DFT results

r2SCAN gives Be2C3 in Pnnm a mass per unit volume of 2.192 g/cm³, an average nearest-neighbour interatomic distance of 1.511 angstrom, a lattice parameter along the a axis of 4.754 angstrom, a cell parameter along the b axis of 5.477 angstrom, a c-axis length of 3.146 angstrom and a mean bond length between the Be site and its 5 nearest neighbours of 1.962 angstrom.